{"compound": "gaseous ZrOCl2", "system": "name: dichlorooxozirconium", "method": "binary-encounter-Bethe (BEB) theory on G0W0 levels//ωB97X-D3(BJ)", "remark": "not checked against measurements", "total electron-impact ionization cross section at 100 eV [Å²]": 12.3, "total electron-impact ionization cross section at 200 eV [Å²]": 9.78, "total electron-impact ionization cross section at 500 eV [Å²]": 5.75, "total electron-impact ionization cross section at 1000 eV [Å²]": 3.48}
{"compound": "gaseous WO2(OiPr)2", "system": "name: diisopropoxodioxotungsten", "method": "binary-encounter-Bethe (BEB) theory on G0W0 levels//ωB97X-D3(BJ)", "remark": "not checked against measurements", "total electron-impact ionization cross section at 100 eV [Å²]": 27.6, "total electron-impact ionization cross section at 200 eV [Å²]": 22.7, "total electron-impact ionization cross section at 500 eV [Å²]": 13.7, "total electron-impact ionization cross section at 1000 eV [Å²]": 8.37}
{"compound": "gaseous PH2(OMe)", "system": "name: methoxyphosphine", "method": "binary-encounter-Bethe (BEB) theory on G0W0 levels//ωB97X-D3(BJ)", "remark": "not checked against measurements", "total electron-impact ionization cross section at 100 eV [Å²]": 8.70, "total electron-impact ionization cross section at 200 eV [Å²]": 6.89, "total electron-impact ionization cross section at 500 eV [Å²]": 4.03, "total electron-impact ionization cross section at 1000 eV [Å²]": 2.44}
{"compound": "gaseous GeCl2I2", "system": "name: dichlorodiiodogermane", "method": "binary-encounter-Bethe (BEB) theory on G0W0 levels//ωB97X-D3(BJ)", "remark": "not checked against measurements", "total electron-impact ionization cross section at 100 eV [Å²]": 18.7, "total electron-impact ionization cross section at 200 eV [Å²]": 13.8, "total electron-impact ionization cross section at 500 eV [Å²]": 7.64, "total electron-impact ionization cross section at 1000 eV [Å²]": 4.51}
{"compound": "gaseous GaF2", "system": "name: gallium difluoride", "method": "binary-encounter-Bethe (BEB) theory on G0W0 levels//ωB97X-D3(BJ)", "remark": "not checked against measurements", "total electron-impact ionization cross section at 100 eV [Å²]": 5.43, "total electron-impact ionization cross section at 200 eV [Å²]": 5.03, "total electron-impact ionization cross section at 500 eV [Å²]": 3.47, "total electron-impact ionization cross section at 1000 eV [Å²]": 2.28}
{"compound": "gaseous TiCl4(OH2)", "system": "name: aquatetrachlorotitanium", "method": "binary-encounter-Bethe (BEB) theory on G0W0 levels//ωB97X-D3(BJ)", "remark": "not checked against measurements", "total electron-impact ionization cross section at 100 eV [Å²]": 18.9, "total electron-impact ionization cross section at 200 eV [Å²]": 14.9, "total electron-impact ionization cross section at 500 eV [Å²]": 8.69, "total electron-impact ionization cross section at 1000 eV [Å²]": 5.25}
{"compound": "gaseous BBr3(CO)", "system": "name: tribromo(carbonyl)boron", "method": "binary-encounter-Bethe (BEB) theory on G0W0 levels//ωB97X-D3(BJ)", "remark": "not checked against measurements", "total electron-impact ionization cross section at 100 eV [Å²]": 16.4, "total electron-impact ionization cross section at 200 eV [Å²]": 12.5, "total electron-impact ionization cross section at 500 eV [Å²]": 7.13, "total electron-impact ionization cross section at 1000 eV [Å²]": 4.27}
{"compound": "gaseous NiO(OH)", "system": "name: hydroxooxonickel", "method": "binary-encounter-Bethe (BEB) theory on G0W0 levels//ωB97X-D3(BJ)", "remark": "not checked against measurements", "total electron-impact ionization cross section at 100 eV [Å²]": 7.10, "total electron-impact ionization cross section at 200 eV [Å²]": 6.56, "total electron-impact ionization cross section at 500 eV [Å²]": 4.47, "total electron-impact ionization cross section at 1000 eV [Å²]": 2.91}
{"compound": "gaseous IF4", "system": "name: iodine tetrafluoride", "method": "binary-encounter-Bethe (BEB) theory on G0W0 levels//ωB97X-D3(BJ)", "remark": "not checked against measurements", "total electron-impact ionization cross section at 100 eV [Å²]": 8.77, "total electron-impact ionization cross section at 200 eV [Å²]": 7.91, "total electron-impact ionization cross section at 500 eV [Å²]": 5.16, "total electron-impact ionization cross section at 1000 eV [Å²]": 3.26}
{"compound": "gaseous EtCHO", "system": "name: propanal", "method": "binary-encounter-Bethe (BEB) theory on G0W0 levels//ωB97X-D3(BJ)", "remark": "not checked against measurements", "total electron-impact ionization cross section at 100 eV [Å²]": 9.30, "total electron-impact ionization cross section at 200 eV [Å²]": 7.57, "total electron-impact ionization cross section at 500 eV [Å²]": 4.53, "total electron-impact ionization cross section at 1000 eV [Å²]": 2.77}
{"compound": "gaseous GaMe2Cl", "system": "name: chlorodimethylgallium", "method": "binary-encounter-Bethe (BEB) theory on G0W0 levels//ωB97X-D3(BJ)", "remark": "not checked against measurements", "total electron-impact ionization cross section at 100 eV [Å²]": 12.5, "total electron-impact ionization cross section at 200 eV [Å²]": 9.96, "total electron-impact ionization cross section at 500 eV [Å²]": 6.02, "total electron-impact ionization cross section at 1000 eV [Å²]": 3.74}
{"compound": "gaseous Si(O)HBr", "system": "name: bromohydridooxosilicon", "method": "binary-encounter-Bethe (BEB) theory on G0W0 levels//ωB97X-D3(BJ)", "remark": "not checked against measurements", "total electron-impact ionization cross section at 100 eV [Å²]": 8.51, "total electron-impact ionization cross section at 200 eV [Å²]": 6.66, "total electron-impact ionization cross section at 500 eV [Å²]": 3.86, "total electron-impact ionization cross section at 1000 eV [Å²]": 2.33}